crystal; symmetry; case; theory; remark; conduction band minimum below the vacuum level [eV]
Br2FY; P63/mmc, no. 194; freestanding sheet, number of layers: 3; HSE12s; -; 3.21
In2TeS; R3m; sheet, 2 layers; r2SCAN+D3(BJ); doubtful; 5.02
Br2Pb3S2 (110); C2/m, no. 12; 8.0-Å-thick slab; HSE06; -; 3.15
GaInNa2Se4 (100); I-4, no. 82; 13.4-Å-thick slab; HSEsol; -; 3.89